r2SCAN predicts that an In atom (bonded to 6 O; 3.39 Å from the defect) at interstitial H (charge -1; as H on metal; nearest metals In at 1.8 Å, In at 1.9 Å, Zn at 2.6 Å, Ga at 2.8 Å and In at 3.4 Å) in InGaZnO4 in a low-density amorphous state at 5.24 g/cm³ (remark: not checked against measurements; a learned potential made the glass; usually not the lowest form at this charge; includes a lasting rearrangement of the glass; without the cell's charged background, about 0.2 eV higher per unit of positive charge; with the core hole its sign may differ) has an In 1s binding energy shift without final-state effects, relative to the In average in the defect-free film of -0.31 eV and an In 1s binding energy shift without final-state effects, relative to the same atom in the absence of the defect of 0.08 eV.